Computed values

crystal & symmetry & case & functional & remark & result \\
\hline
Sr8RuRh3 & Pm-3m & - & PBEsol & - & formation energy from the elements 0.10 eV/atom \\
FeCeGe₃ & I4mm & uniaxial ε_[001] = +2%, ε_⊥ = 0 & r2SCAN & without LO-TO splitting & highest optical phonon frequency at Γ 313 cm⁻¹ \\
Sr2AuSb & P4/mmm & - & PET-OMat-S (machine-learned potential) & - & V/N 31.2 Å^3/atom \\
MoBr6 & P-31m & at 1.5 GPa & HISS & - & calculated minimum vertical band gap 0.809 eV \\